Relaxed structures from a DFT study of these cases:
- a Si vacancy with added 3 H near the interface of SiO2 on the polar faces of 4H-SiC
- a Si vacancy near the interface of SiO2 on the polar faces of 4H-SiC

They can include metastable forms and reference structures, such as a clean host or a free molecule. Learned potentials proposed many of the starting structures, and made any amorphous part.

A periodic cell (C91H11O63Si119, charge +4, net moment 1 μB), relaxed in r2SCAN:
284
Lattice="11.0972 0 0 -0.4268 11.089 0 -0.8096 0.6209 25.9901" pbc="T T T"
C 4.045 4.622 0.483
C 4.919 1.622 0.629
C 3.168 7.614 0.603
C 10.844 0.097 0.734
C 7.958 1.028 0.695
C 1.876 2.372 0.733
C 0.947 5.269 0.674
C 6.161 6.845 0.677
C 8.276 9.014 0.677
C 2.311 10.55 0.729
C 9.999 3.029 0.754
C 7.016 3.869 0.752
C 9.194 6.032 0.758
C 0.185 8.277 0.774
C 5.296 9.802 0.757
Si 3.612 2.892 1.216
Si 2.75 5.859 1.155
Si 7.016 10.313 1.247
Si 6.57 2.161 1.329
Si 5.721 5.121 1.276
Si 7.835 7.333 1.341
Si 4.869 8.078 1.314
Si 1.896 8.818 1.321
Si 4.019 11.035 1.339
Si 1.447 0.65 1.354
Si 0.579 3.555 1.369
Si 8.719 4.29 1.37
Si -0.232 6.605 1.432
Si 9.971 9.498 1.358
Si 9.622 1.349 1.477
C 3.611 2.882 3.144
C 2.737 5.826 3.107
C 1.46 0.655 3.236
C 6.591 2.131 3.215
C 0.607 3.594 3.242
C 8.727 4.34 3.242
C 5.721 5.093 3.177
C 7.876 7.297 3.214
C 4.874 8.053 3.198
C 1.899 8.79 3.21
C 9.995 9.505 3.239
C 7.03 10.294 3.171
C 4.03 11.018 3.22
C 9.594 1.373 3.312
C -0.23 6.553 3.267
Si 3.174 1.164 3.838
Si 5.297 3.372 3.828
Si 2.328 4.109 3.808
Si 7.426 5.576 3.846
Si 4.44 6.326 3.812
Si 1.491 7.066 3.842
Si 6.58 8.56 3.825
Si 6.159 0.415 3.85
Si 0.2 1.88 3.907
Si 8.288 2.617 3.881
Si 10.431 4.826 3.882
Si 9.571 7.799 3.882
Si 3.598 9.296 3.85
Si 0.612 10.017 3.863
Si 8.717 10.741 3.886
C 6.164 0.404 5.743
C 3.176 1.154 5.737
C 5.306 3.362 5.728
C 2.329 4.104 5.72
C 7.436 5.576 5.74
C 4.447 6.321 5.715
C 1.48 7.056 5.734
C 6.587 8.545 5.723
C 3.6 9.286 5.741
C 0.193 1.881 5.781
C 8.29 2.616 5.763
C 10.432 4.832 5.762
C 9.578 7.79 5.759
C 0.614 10.014 5.753
C 8.719 10.742 5.767
Si 1.477 0.649 6.388
Si 9.577 1.382 6.387
Si 6.58 2.124 6.378
Si 3.604 2.87 6.369
Si 0.627 3.606 6.381
Si 8.722 4.341 6.375
Si 5.726 5.085 6.357
Si 2.752 5.82 6.364
Si -0.228 6.558 6.372
Si 7.864 7.304 6.363
Si 4.877 8.047 6.355
Si 1.898 8.781 6.374
Si 10.008 9.516 6.386
Si 7.011 10.261 6.383
Si 4.03 11.009 6.376
C 7.864 7.308 8.248
C 4.874 8.05 8.245
C 1.473 0.651 8.274
C 9.573 1.385 8.268
C 6.576 2.123 8.271
C 3.604 2.866 8.266
C 0.625 3.607 8.27
C 8.724 4.339 8.26
C 5.725 5.086 8.252
C 2.746 5.822 8.256
C -0.232 6.561 8.256
C 1.892 8.783 8.259
C 10.004 9.519 8.268
C 7.006 10.266 8.271
C 4.026 11.009 8.27
Si 7.867 0.902 8.907
Si 4.874 1.636 8.93
Si 1.907 2.376 8.908
Si 10.018 3.1 8.884
Si 7.009 3.846 8.868
Si 4.016 4.586 8.891
Si 1.045 5.329 8.902
Si 9.154 6.073 8.858
Si 6.151 6.82 8.865
Si 3.169 7.548 8.887
Si 0.188 8.284 8.894
Si 8.291 9.037 8.885
Si 5.299 9.773 8.902
Si 2.325 10.504 8.903
Si -0.665 11.245 8.896
C 9.149 6.066 10.749
C 7.871 0.91 10.812
C 1.911 2.379 10.81
C 10.025 3.091 10.792
C 7.012 3.847 10.766
C 4.006 4.586 10.799
C 1.042 5.323 10.809
C 6.149 6.824 10.76
C 3.159 7.549 10.78
C 0.179 8.276 10.788
C 8.286 9.046 10.783
C 5.296 9.777 10.802
C 2.322 10.504 10.79
C -0.665 11.246 10.783
C 4.873 1.638 10.865
Si 8.741 4.324 11.283
Si 5.715 5.09 11.32
Si 7.866 7.318 11.324
Si 1.472 0.649 11.404
Si 9.588 1.367 11.437
Si 6.592 2.133 11.448
Si 0.634 3.593 11.43
Si 2.745 5.837 11.441
Si -0.247 6.549 11.4
Si 4.864 8.059 11.411
Si 1.884 8.788 11.416
Si 10.006 9.523 11.399
Si 6.995 10.275 11.428
Si 3.593 2.879 11.5
Si 4.008 10.982 11.478
C 8.663 4.359 13.187
C 5.701 5.089 13.215
C 7.93 7.26 13.235
C 1.473 0.655 13.253
C 0.617 3.574 13.345
C 2.746 5.843 13.346
C -0.271 6.523 13.32
C 4.667 8.007 13.264
C 1.845 8.797 13.293
C 9.999 9.519 13.269
C 7 10.388 13.296
C 9.612 1.366 13.385
C 6.595 2.164 13.392
C 4 10.98 13.401
C 3.59 2.907 13.481
Si 7.388 5.593 13.481
H 7.14 7.883 13.646
H 6.675 9.434 13.714
Si 10.431 4.783 13.84
Si 8.346 2.604 13.881
Si 4.481 6.318 13.924
Si 1.435 7.084 13.921
Si 9.601 7.801 13.881
Si 0.594 10.041 13.905
Si 8.713 10.711 13.949
Si 6.125 0.43 13.981
Si 3.144 1.128 13.989
Si 0.239 1.84 13.991
Si 5.341 3.407 13.977
Si 2.262 4.178 14.049
Si 3.517 9.238 14.042
C 9.049 4.048 14.856
H 1.269 7.152 15.366
O 4.799 6.181 15.525
O 9.519 7.889 15.498
O 0.629 10.22 15.543
O 6.063 0.407 15.591
O 2.937 0.998 15.611
O 0.441 1.684 15.618
O 5.64 3.695 15.568
O 1.937 4.506 15.638
H 8.45 4.628 15.57
O 8.698 10.453 15.568
O 3.351 8.941 15.653
O 7.069 8.364 15.916
Si 1.484 0.561 16.245
H 6.285 8.836 16.21
Si 8.551 8.974 16.248
Si 5.201 4.947 16.522
Si 2.399 5.132 17.087
O 2.489 6.748 17.089
Si 3.108 8.254 17.132
Si 6.286 0.742 17.154
O 7.583 1.704 17.249
O 3.876 4.522 17.325
O 4.98 1.499 17.741
O 6.273 5.327 17.651
O 1.616 0.425 17.844
O 4.59 8.205 17.778
O 8.953 8.992 17.789
O 6.117 10.382 17.849
O 10.059 1.489 18.038
O 2.107 9.119 18.057
O 1.516 4.578 18.317
Si 8.637 2.148 18.399
O 8.748 3.776 18.445
H -0.276 1.769 18.558
O 8.995 6.478 18.657
Si 5.621 9.066 18.68
Si 1.482 10.324 18.948
Si 8.472 7.985 18.969
O 6.854 8.095 19.038
Si 4.598 2.234 19.145
O 3.026 2.603 19.248
Si 5.914 5.072 19.263
O 5.499 3.523 19.41
Si 8.742 5.071 19.432
Si 1.917 3.698 19.637
H 4.869 5.976 19.734
O 0.075 10.019 19.667
O 8.058 1.528 19.79
O 4.883 9.563 20.003
O 7.279 5.239 20.109
O 0.554 2.96 20.153
O 2.522 10.677 20.155
O 4.992 1.17 20.286
O 9.102 8.52 20.342
O 9.843 4.842 20.586
Si 4.066 10.778 20.669
Si -1.002 9.694 20.829
O 2.44 4.653 20.862
O 9.206 10.982 21.248
Si 8.635 1.175 21.256
Si -0.497 3.579 21.258
O 9.545 2.454 21.7
O 1.048 6.712 21.733
Si 1.646 5.257 22.145
O -0.215 9.074 22.11
O 7.351 0.938 22.235
O 4.5 10.681 22.228
O 0.415 4.212 22.465
Si 0.197 7.657 22.732
Si 5.616 11.517 23.061
O 9.96 6.804 23.169
O 2.514 5.518 23.494
O 5.231 1.556 23.86
O 1.134 7.9 24.045
O 8.814 4.452 24.079
O 4.098 3.692 24.208
O 2.606 1.582 24.348
O 9.749 2.015 24.292
O 5.082 5.971 24.301
O 3.944 8.173 24.252
O 6.704 8.207 24.274
O 2.395 10.107 24.316
O 8.709 10.351 24.312
O 6.145 10.619 24.294
O -0.005 11.222 24.309
Si 9.575 5.866 24.402
Si 3.669 5.17 24.567
Si 4.061 2.196 24.724
Si 2.443 8.55 24.728
Si 5.324 7.496 24.785
Si 7.314 9.652 24.799
Si 9.627 11.606 24.846
Si 1.496 11.308 24.864
Si 8.786 3.103 25.008
O 7.434 2.115 25.312
O -0.124 5.708 25.277
O 8.567 6.755 25.349
H 0.984 3.008 25.627
H 6.238 4.474 25.647
H -0.646 8.845 25.669
H 4.457 10.431 25.654

A periodic cell (C91H11O63Si119, charge +3), relaxed in r2SCAN:
284
Lattice="11.0972 0 0 -0.4268 11.089 0 -0.8096 0.6209 25.9901" pbc="T T T"
C 4.043 4.609 0.495
C 4.915 1.614 0.633
C 3.128 7.592 0.561
C 10.837 0.084 0.741
C 7.945 1.01 0.724
C 1.874 2.355 0.748
C 0.954 5.274 0.712
C 6.134 6.838 0.67
C 8.26 8.999 0.682
C 2.302 10.533 0.739
C 10.002 3.02 0.764
C 7.019 3.863 0.761
C 9.165 6.038 0.796
C 0.163 8.26 0.784
C 5.287 9.79 0.761
Si 2.735 5.827 1.149
Si 3.611 2.874 1.225
Si 6.583 2.149 1.331
Si 5.725 5.105 1.275
Si 7.834 7.293 1.328
Si 4.848 8.056 1.291
Si 1.876 8.789 1.313
Si 7.017 10.292 1.255
Si 4.019 11.017 1.342
Si 1.446 0.634 1.363
Si 0.593 3.55 1.365
Si 8.725 4.288 1.373
Si -0.242 6.558 1.419
Si 9.968 9.471 1.358
Si 9.621 1.335 1.478
C 2.745 5.819 3.112
C 1.463 0.642 3.248
C 6.589 2.124 3.225
C 3.615 2.874 3.156
C 5.724 5.085 3.183
C 7.868 7.29 3.218
C 4.866 8.043 3.19
C 1.9 8.776 3.212
C 9.994 9.494 3.246
C 7.028 10.283 3.181
C 4.029 11.01 3.227
C 9.598 1.36 3.318
C 0.614 3.584 3.25
C 8.731 4.327 3.252
C -0.228 6.544 3.277
Si 6.167 0.402 3.844
Si 3.181 1.153 3.839
Si 5.307 3.362 3.828
Si 2.336 4.102 3.806
Si 7.435 5.566 3.837
Si 4.444 6.314 3.804
Si 1.493 7.046 3.833
Si 6.584 8.54 3.813
Si 3.602 9.279 3.841
Si 0.207 1.87 3.904
Si 8.295 2.604 3.873
Si 10.441 4.816 3.877
Si 9.576 7.776 3.869
Si 0.616 9.998 3.86
Si 8.722 10.723 3.881
C 5.318 3.357 5.743
C 2.346 4.103 5.733
C 7.449 5.566 5.743
C 4.462 6.316 5.724
C 1.5 7.047 5.743
C 6.597 8.533 5.729
C 3.615 9.276 5.748
C 6.176 0.392 5.75
C 3.19 1.15 5.753
C 0.205 1.873 5.791
C 8.302 2.603 5.766
C 10.448 4.822 5.768
C 9.592 7.778 5.764
C 0.629 10.003 5.768
C 8.73 10.729 5.774
Si 7.876 7.295 6.349
Si 1.49 0.645 6.385
Si 9.586 1.371 6.374
Si 6.592 2.114 6.366
Si 3.617 2.872 6.372
Si 0.645 3.604 6.373
Si 8.735 4.33 6.358
Si 5.739 5.085 6.352
Si 2.772 5.821 6.373
Si -0.207 6.55 6.359
Si 4.892 8.039 6.354
Si 1.918 8.772 6.374
Si 10.018 9.504 6.378
Si 7.022 10.248 6.375
Si 4.042 11 6.37
C 1.495 0.652 8.292
C 9.591 1.369 8.27
C 6.595 2.109 8.273
C 3.624 2.872 8.291
C 0.656 3.607 8.274
C 8.747 4.321 8.253
C 5.749 5.089 8.261
C 2.783 5.825 8.293
C -0.192 6.553 8.257
C 7.891 7.293 8.251
C 4.907 8.039 8.266
C 1.928 8.774 8.282
C 10.027 9.508 8.279
C 7.029 10.247 8.285
C 4.045 10.998 8.28
Si 7.019 3.84 8.848
Si 9.193 6.056 8.82
Si 7.883 0.883 8.896
Si 4.887 1.63 8.913
Si 1.925 2.383 8.921
Si 10.052 3.088 8.856
Si 4.057 4.593 8.92
Si 1.084 5.324 8.911
Si 6.183 6.813 8.88
Si 3.216 7.551 8.924
Si 0.221 8.278 8.885
Si 8.315 9.015 8.884
Si 5.318 9.76 8.907
Si 2.344 10.503 8.905
Si -0.642 11.237 8.881
C 7.021 3.832 10.737
C 9.212 6.035 10.703
C 7.886 0.879 10.833
C 10.07 3.068 10.757
C 1.103 5.325 10.847
C 6.212 6.821 10.812
C 0.224 8.276 10.788
C 8.32 8.998 10.813
C 5.316 9.771 10.814
C 2.337 10.514 10.809
C -0.636 11.235 10.791
C 4.873 1.633 10.858
C 1.929 2.399 10.857
C 4.08 4.607 10.858
C 3.242 7.568 10.859
Si 8.759 4.293 11.209
Si 7.939 7.246 11.269
Si 1.492 0.663 11.416
Si 9.615 1.356 11.375
Si 6.584 2.122 11.385
Si 5.807 5.098 11.411
Si -0.198 6.547 11.378
Si 1.927 8.791 11.423
Si 10.04 9.511 11.378
Si 3.626 2.903 11.506
Si 0.636 3.612 11.473
Si 2.82 5.854 11.484
Si 4.963 8.073 11.522
Si 7.009 10.223 11.452
Si 4.027 10.983 11.47
C 8.766 4.216 13.035
O 8.171 7.001 13.018
C 1.465 0.682 13.295
C 5.906 5.163 13.327
C -0.237 6.545 13.286
C 1.898 8.813 13.311
C 9.999 9.515 13.266
C 6.919 10.223 13.326
C 9.597 1.332 13.426
C 6.559 2.139 13.36
C 2.869 5.914 13.417
C 3.991 11 13.402
Si 8.294 2.568 13.528
C 3.629 2.956 13.502
C 0.594 3.636 13.473
C 5.089 8.203 13.514
Si 7.707 5.476 13.827
Si 9.604 7.789 13.771
Si 10.287 4.862 13.919
Si 1.468 7.102 13.908
Si 0.617 10.032 13.898
Si 8.64 10.672 13.91
Si 6.129 0.366 13.968
Si 3.17 1.172 13.969
Si 0.218 1.871 14.009
Si 5.397 3.468 13.992
Si 4.678 6.436 13.978
Si 3.6 9.255 14.032
Si 2.304 4.233 14.07
C 6.355 8.97 14.172
O 8.992 7.852 15.249
C 8.938 5.178 15.325
H 1.242 7.18 15.356
Si 7.652 8.825 15.53
O 8.391 10.329 15.508
O 6.019 0.529 15.586
O 2.935 1.071 15.605
O 5.64 3.713 15.627
O 4.938 6.292 15.649
O 0.658 10.204 15.559
O 0.343 1.632 15.712
H 8.624 4.182 15.683
O 1.989 4.537 15.682
O 3.307 9.016 15.678
Si 1.528 0.547 16.211
H 9.071 5.828 16.18
Si 5.244 4.967 16.574
H 5.149 7.69 17.039
Si 6.254 0.825 17.122
H -0.566 1.826 17.076
Si 2.413 5.179 17.105
O 2.465 6.813 17.145
Si 2.981 8.333 17.089
O 7.49 8.361 17.101
O 7.629 1.724 17.201
O 3.897 4.616 17.39
O 5.013 1.668 17.723
O 4.622 8.209 17.69
O 1.645 0.501 17.815
O 6.238 5.388 17.776
O 10.151 1.851 18.016
O 6.014 10.517 17.955
O 2.202 9.229 18.155
O 1.515 4.631 18.328
Si 8.511 2.271 18.408
O 8.595 3.862 18.497
O 8.792 6.52 18.637
Si 8.077 7.978 18.586
H -0.273 2.2 18.675
Si 5.566 9.197 18.76
Si 1.499 10.468 18.98
Si 4.577 2.287 19.16
O 2.995 2.618 19.227
Si 5.828 5.127 19.379
O 6.641 8.168 19.363
O 9.055 8.97 19.366
O 5.449 3.573 19.521
Si 8.625 5.159 19.507
Si 1.903 3.727 19.635
O 0.074 10.22 19.623
O 8.127 1.479 19.727
H 4.767 6.025 19.822
O 4.537 9.56 19.893
O 0.474 2.998 20.037
O 5.006 1.176 20.236
O 7.192 5.306 20.232
O 2.425 10.877 20.243
Si 9.95 9.682 20.519
O 9.787 4.862 20.574
Si 3.984 10.848 20.706
O 2.437 4.605 20.886
Si -0.537 3.592 21.24
O 9.085 10.885 21.178
Si 8.613 1.136 21.259
O 9.548 2.414 21.623
O 1 6.629 21.677
O -0.562 8.752 21.694
O 7.304 0.974 22.18
Si 1.637 5.227 22.178
O 4.537 10.678 22.197
O 0.414 4.146 22.422
Si 0.083 7.587 22.62
Si 5.61 11.539 23.091
O 9.92 6.711 23.153
O 2.479 5.523 23.513
O 5.186 1.576 23.819
O 1.059 8.043 23.841
O 8.833 4.414 24.074
O 4.039 3.686 24.184
O 3.882 8.133 24.212
O 6.633 8.236 24.247
O 2.587 1.572 24.349
O 9.735 1.986 24.271
O 5.05 5.962 24.285
O 2.399 10.12 24.31
O 8.696 10.337 24.302
O 6.163 10.65 24.288
O -0.015 11.194 24.303
Si 9.564 5.841 24.465
Si 3.648 5.162 24.606
Si 4.033 2.2 24.746
Si 2.381 8.546 24.68
Si 5.28 7.491 24.789
Si 7.302 9.64 24.821
Si 1.482 11.299 24.889
Si 9.619 11.588 24.867
Si 8.787 3.08 25.03
O 7.433 2.103 25.312
O -0.101 5.684 25.259
O 8.513 6.726 25.332
H 0.988 2.987 25.642
H 6.245 4.473 25.656
H -0.668 8.831 25.678
H 4.442 10.429 25.659

A periodic cell (C91H11O63Si119, charge +1, net moment 2 μB), relaxed in r2SCAN:
284
Lattice="11.0972 0 0 -0.4268 11.089 0 -0.8096 0.6209 25.9901" pbc="T T T"
C 4.052 4.626 0.498
C 4.923 1.623 0.638
C 3.164 7.616 0.628
C 7.949 1.031 0.729
C 1.875 2.371 0.748
C 0.962 5.29 0.72
C 6.15 6.853 0.695
C 8.267 9.018 0.695
C 2.308 10.549 0.746
C 10.84 0.103 0.752
C 10.002 3.041 0.772
C 7.022 3.88 0.77
C 9.172 6.056 0.808
C 0.173 8.279 0.794
C 5.294 9.805 0.773
Si 3.615 2.887 1.225
Si 2.743 5.843 1.165
Si 6.585 2.165 1.343
Si 5.729 5.12 1.29
Si 7.844 7.311 1.347
Si 4.869 8.076 1.33
Si 1.885 8.808 1.337
Si 7.022 10.311 1.264
Si 1.449 0.651 1.369
Si 0.595 3.568 1.374
Si 8.726 4.307 1.383
Si -0.236 6.575 1.427
Si 9.973 9.49 1.37
Si 4.023 11.032 1.353
Si 9.621 1.355 1.486
C 2.736 5.832 3.119
C 6.58 2.14 3.229
C 3.606 2.887 3.154
C 5.715 5.101 3.189
C 7.862 7.309 3.229
C 4.865 8.062 3.212
C 1.891 8.795 3.225
C 7.02 10.301 3.184
C 4.021 11.025 3.232
C 1.454 0.658 3.25
C 9.588 1.377 3.321
C 0.604 3.598 3.253
C 8.722 4.345 3.256
C -0.236 6.561 3.281
C 9.986 9.511 3.251
Si 3.17 1.168 3.848
Si 5.295 3.376 3.835
Si 2.326 4.114 3.812
Si 7.424 5.584 3.848
Si 4.434 6.33 3.817
Si 1.482 7.062 3.844
Si 6.578 8.561 3.831
Si 6.156 0.418 3.853
Si 0.196 1.885 3.911
Si 8.284 2.621 3.883
Si 10.431 4.833 3.884
Si 9.568 7.794 3.882
Si 3.592 9.296 3.858
Si 0.604 10.017 3.872
Si 8.712 10.74 3.89
C 6.152 0.406 5.749
C 5.295 3.37 5.737
C 2.325 4.114 5.727
C 7.425 5.585 5.742
C 4.436 6.333 5.722
C 1.476 7.064 5.742
C 6.573 8.555 5.731
C 3.166 1.163 5.754
C 0.184 1.887 5.789
C 8.28 2.621 5.766
C 10.426 4.839 5.766
C 9.568 7.797 5.766
C 3.589 9.294 5.754
C 0.603 10.02 5.769
C 8.707 10.745 5.774
Si 1.463 0.658 6.397
Si 9.562 1.385 6.38
Si 6.567 2.128 6.37
Si 3.595 2.883 6.379
Si 0.622 3.618 6.375
Si 8.71 4.351 6.368
Si 5.712 5.101 6.355
Si 2.745 5.833 6.373
Si -0.234 6.569 6.367
Si 7.847 7.317 6.359
Si 4.867 8.057 6.365
Si 1.888 8.789 6.382
Si 9.992 9.522 6.395
Si 6.997 10.267 6.39
Si 4.018 11.016 6.383
C 8.711 4.348 8.249
C 5.707 5.103 8.242
C -0.234 6.573 8.248
C 7.842 7.323 8.237
C 1.457 0.662 8.294
C 9.559 1.382 8.257
C 6.56 2.12 8.256
C 3.592 2.877 8.284
C 0.624 3.619 8.259
C 2.738 5.831 8.273
C 4.865 8.055 8.262
C 1.883 8.791 8.276
C 9.989 9.527 8.285
C 6.994 10.271 8.285
C 4.012 11.014 8.285
Si 10.018 3.099 8.847
Si 6.972 3.85 8.835
Si 9.139 6.106 8.83
Si 7.852 0.911 8.907
Si 4.863 1.644 8.934
Si 1.89 2.392 8.921
Si 4.013 4.601 8.912
Si 1.033 5.339 8.905
Si 6.144 6.824 8.888
Si 3.163 7.557 8.905
Si 0.176 8.293 8.899
Si 8.272 9.034 8.907
Si 5.286 9.777 8.916
Si 2.31 10.515 8.914
Si -0.686 11.256 8.907
C 10.03 3.086 10.716
C 6.962 3.842 10.691
C 9.133 6.112 10.682
C 7.853 0.919 10.817
C 1.886 2.399 10.839
C 4.015 4.602 10.827
C 1.03 5.334 10.825
C 6.139 6.823 10.786
C 3.158 7.559 10.803
C 0.166 8.288 10.8
C 8.267 9.034 10.809
C 5.281 9.78 10.82
C 2.301 10.518 10.814
C -0.692 11.263 10.815
C 4.857 1.644 10.871
Si 8.707 4.349 11.106
Si 1.449 0.666 11.413
Si 9.554 1.416 11.441
Si 6.583 2.158 11.45
Si 0.583 3.615 11.445
Si 5.748 5.09 11.389
Si -0.285 6.549 11.391
Si 7.837 7.298 11.43
Si 1.875 8.788 11.418
Si 9.98 9.529 11.395
Si 6.986 10.262 11.444
Si 3.583 2.896 11.497
Si 2.746 5.842 11.454
Si 4.876 8.056 11.458
Si 4.002 10.992 11.478
C 8.722 4.306 12.835
C 1.445 0.671 13.303
C 5.796 5.07 13.274
C -0.291 6.522 13.319
C 7.935 7.182 13.291
C 4.741 8.017 13.313
C 1.845 8.796 13.304
C 9.985 9.542 13.298
C 7.014 10.435 13.282
C 6.589 2.18 13.394
C 0.549 3.62 13.428
C 2.767 5.847 13.369
C 3.985 10.985 13.412
C 9.559 1.436 13.456
C 3.56 2.916 13.477
Si 7.61 5.426 13.798
Si 9.548 7.796 13.76
Si 0.185 1.877 13.929
Si 8.322 2.864 13.892
Si 10.17 4.779 13.851
Si 4.563 6.31 13.921
Si 1.419 7.065 13.899
Si 0.593 10.025 13.891
Si 8.683 10.75 13.924
Si 6.13 0.426 13.971
Si 3.146 1.15 13.966
Si 5.327 3.416 13.97
Si 2.239 4.194 14.046
Si 3.545 9.217 14.027
H 6.714 8.291 15.145
C 8.7 4.399 15.164
H 1.244 7.14 15.351
O 9.599 7.961 15.545
O 6.038 0.436 15.596
O 2.923 1.036 15.618
O 5.503 3.629 15.608
O 4.798 6.181 15.562
O 0.639 10.181 15.56
O 8.719 10.492 15.583
O 0.388 1.619 15.729
O 1.987 4.469 15.675
O 3.312 8.969 15.663
H 9.752 7.158 16.07
O 7.029 8.406 16.06
Si 1.572 0.457 16.267
H 8.671 4.43 16.252
Si 8.468 9.076 16.281
H -0.336 1.775 16.443
Si 5.195 4.93 16.522
Si 6.25 0.77 17.138
Si 2.415 5.14 17.094
O 2.451 6.758 17.104
Si 3.098 8.252 17.111
O 7.546 1.752 17.262
O 3.892 4.585 17.426
O 6.286 5.283 17.662
O 4.951 1.524 17.755
O 10.091 1.739 17.823
O 4.559 8.204 17.789
O 8.944 8.994 17.795
O 6.122 10.447 17.886
O 1.186 11.486 17.872
O 2.093 9.105 18.071
O 1.498 4.584 18.312
Si 8.603 2.205 18.377
H -0.297 1.919 18.463
O 8.698 3.81 18.54
Si 5.604 9.093 18.625
O 8.984 6.51 18.688
Si 8.438 8.016 19
O 6.834 8.121 19.027
Si 1.489 10.29 18.988
Si 4.577 2.246 19.164
O 3 2.608 19.263
Si 5.88 5.077 19.259
O 5.496 3.52 19.465
Si 8.701 5.12 19.504
Si 1.897 3.72 19.64
O 8.232 1.429 19.738
H 4.831 5.982 19.714
O 0.066 10.007 19.688
O 4.874 9.569 19.97
O 0.505 2.996 20.125
O 7.229 5.303 20.138
O 2.519 10.659 20.191
O 4.97 1.17 20.291
O 9.068 8.563 20.361
O 9.816 4.887 20.637
Si 4.079 10.767 20.683
O 2.432 4.656 20.863
Si -0.985 9.684 20.884
Si 8.675 1.164 21.282
Si -0.511 3.61 21.28
O 9.269 10.993 21.32
O 9.524 2.486 21.693
O 1.042 6.693 21.751
O -0.198 9.033 22.127
O 7.342 0.941 22.177
Si 1.662 5.252 22.174
O 4.537 10.663 22.225
O 0.436 4.191 22.466
Si 0.2 7.619 22.787
Si 5.629 11.53 23.074
O 9.96 6.781 23.198
O 2.54 5.509 23.497
O 5.22 1.578 23.816
O 8.829 4.447 24.082
O 1.149 7.874 24.069
O 4.094 3.693 24.214
O 9.739 2.016 24.294
O 5.079 5.983 24.305
O 3.933 8.175 24.266
O 6.667 8.246 24.269
O 2.363 10.095 24.317
O 8.712 10.357 24.322
O 6.178 10.662 24.299
O -0.008 11.245 24.317
O 2.625 1.564 24.35
Si 9.575 5.865 24.473
Si 3.68 5.17 24.61
Si 4.069 2.198 24.747
Si 5.317 7.506 24.82
Si 2.441 8.549 24.776
Si 7.317 9.661 24.835
Si 1.491 11.308 24.896
Si 9.625 11.617 24.881
Si 8.785 3.112 25.038
O 7.43 2.135 25.318
O -0.107 5.654 25.279
O 8.528 6.75 25.346
H 0.983 3.003 25.643
H 6.244 4.488 25.666
H -0.657 8.854 25.689
H 4.451 10.434 25.67
